Simulation summary

According to RPBE//r2SCAN+rVV10, H2O adsorbed on a full inhibitor layer of butanethiol (bound by BuSH → C4H9S* + ½ H2; 5.7 per nm²) on bare Ru(0001) surface (1.57 nm² supercell) (remark: r2SCAN+rVV10 missed its lab check on layers' densities and losses) has a ΔE_ads for the molecularly adsorbed state (negative = stable) of 0.88 eV.

According to r2SCAN+rVV10, bis(ethylcyclopentadienyl)ruthenium adsorbed on a full inhibitor layer of CF3COOH (bound by CF3COOH → C2O2F3* + ½ H2; 6.1 per nm²), less one molecule per cell, on bare Cu(111) surface (1.48 nm² supercell) (remark: not checked against measurements; the adsorbed precursor is ionized, so this holds only at about one per cell) has a ΔE_ads for the molecularly adsorbed state (negative = stable) of -1.11 eV.

According to ωB97M-V//r2SCAN+rVV10, bis(diethylamino)silane adsorbed on amorphous Si3N4 with 4.3 NH2 and 4.3 NH per nm² (2.33 nm² cell) (remark: not checked against measurements; one patch of a glass that a learned potential made; the slab has a lower form) has a ΔE_ads for the molecularly adsorbed state (negative = stable) of -1.02 eV.

According to optB88-vdW//r2SCAN+rVV10, Mo(CO)6 adsorbed on a full inhibitor layer of acetic acid (bound by AcOH + OH* → C2H3O2* + H2O; 5.4 per nm²) on amorphous Al2O3 with 7.2 OH/nm² (1.11 nm² supercell) (remark: not checked against measurements; one patch of a glass that a learned potential made; the reference layer relaxed to a lower form; the slab has a lower form) has a ΔE_ads for the molecularly adsorbed state (negative = stable) of -0.69 eV.

According to r2SCAN+rVV10, H2O adsorbed on a full inhibitor layer of 3-hexyne (bound by hexyne + H* → C6H11*; 2.5 per nm²) on amorphous HfO2 with 6.7 OH/nm² (1.19 nm² supercell) (remark: this method missed its lab check on layers' densities and losses; one patch of a glass that a learned potential made) has a ΔE_ads for the molecularly adsorbed state (negative = stable) of -1.03 eV.

According to ωB97M-V//r2SCAN+rVV10, bis(acetylacetonato)dicarbonylruthenium adsorbed on a full inhibitor layer of acetic acid (bound by AcOH + OH* → C2H3O2* + H2O; 3.4 per nm²) on amorphous SiO2 with 4.1 OH per nm² (1.45 nm² cell) (remark: not checked against measurements; crowded by its periodic images; one patch of a glass that a learned potential made; the slab has a lower form) has a ΔE_ads for the molecularly adsorbed state (negative = stable) of -1.19 eV.

At the rev-vdW-DF2//r2SCAN+rVV10 level, HfCl4 adsorbed on a full inhibitor layer of (dimethylamino)trimethylsilane (bound by SiMe3(NMe2) → SiC5H14N* + ½ H2; 2.0 per nm²), less one molecule per cell, on bare W(110) surface (1.48 nm² supercell) (remark: not checked against measurements) shows a ΔE_ads for the molecularly adsorbed state (negative = stable) of -3.30 eV.

According to RPBE//r2SCAN+rVV10, CF3C2H4SH adsorbed on bare (100) face of TiN (1.16 nm² supercell) (remark: not checked against measurements) has a ΔE_ads for the molecularly adsorbed state (negative = stable) of 0.26 eV.

At the r2SCAN+rVV10 level, MoCl5 adsorbed on a full inhibitor layer of acetic acid (bound by AcOH → C2H3O2* + H*; 3.2 per nm²) on clean C54-TiSi2(001) surface (1.57 nm² supercell) (remark: not checked against measurements; includes a rearrangement of the surface; the slab has a lower form) shows a ΔE_ads for the molecularly adsorbed state (negative = stable) of -1.81 eV.

At the HSE06-D3(BJ)//r2SCAN+rVV10 level, (tert-butyl)phosphine adsorbed on Cl-capped silicon (100)-(2×1) surface, one Cl on each atom of the dimers (1.18 nm² supercell) (remark: not checked against measurements) shows a ΔE_ads for the molecularly adsorbed state (negative = stable) of -0.32 eV.

At the HSE06-D3(BJ)//r2SCAN+rVV10 level, MoOCl4 adsorbed on native oxide of tungsten, modeled as amorphous WO3 with 4.1 OH per nm² (1.46 nm² supercell) (remark: not checked against measurements; one patch of a glass that a learned potential made) shows a ΔE_ads for the molecularly adsorbed state (negative = stable) of -1.12 eV.

According to r2SCAN+rVV10, tetrakis(dimethylamido)hafnium adsorbed on a full inhibitor layer of butanethiol (bound by BuSH → C4H9S* + ½ H2; 6.1 per nm²), less one molecule per cell, on bare Co(0001) surface (1.47 nm² supercell) (remark: not checked against measurements) has a ΔE_ads for the molecularly adsorbed state (negative = stable) of -0.62 eV.